Simulation summary

the formation of CH3* and OH* from CH3OH* on molybdenum (110) precovered with PF3 at an areal density of 3.6 × 10¹⁴ cm⁻² (A = 1.12 nm²) was studied in rev-vdW-DF2, where its C-O bond length in the transition state (breaking bond) equals 2.13 Å, its modulus of the imaginary harmonic frequency of the transition structure on a rigid slab equals 417 1/cm, its net adsorbate charge at the transition state from Bader analysis equals -0.33 e and its zero-point energy correction to the forward activation energy equals -0.17 eV.

CH3NC(CH3)NCH2O(a) → CH3NC(CH3)NCH2(a) + O(a) on the Cu(111) facet was studied in rev-vdW-DF2, where its C-O bond length in the transition state (breaking bond) equals 2.30 Å, its modulus of the imaginary harmonic frequency of the transition structure on a rigid slab equals 92 1/cm, its net adsorbate charge at the transition state from Bader analysis equals -1.01 e and its zero-point energy correction to the forward activation energy equals -0.06 eV.

Within rev-vdW-DF2, the reaction CH3OH* → CH3* + OH* on Ir(111) precovered with 3.9 CO per nm² (1.03 nm² cell) is found to have a C-O bond length in the transition state (breaking bond) of 2.14 Å, a modulus of the imaginary harmonic frequency of the transition structure on a rigid slab of 547 1/cm, a net adsorbate charge at the transition state from Bader analysis of -0.14 e and a zero-point energy correction to the forward activation energy of -0.14 eV.

the reaction HCHO* → CH2* + O* on Rh(111) precovered with 1.9 (EtCp) per nm² (1.57 nm² cell) was studied in rev-vdW-DF2, where its C-O bond length in the transition state (breaking bond) equals 2.08 Å, its modulus of the imaginary harmonic frequency of the transition structure on a rigid slab equals 414 1/cm, its net adsorbate charge at the transition state from Bader analysis equals -0.77 e and its zero-point energy correction to the forward activation energy equals -0.06 eV.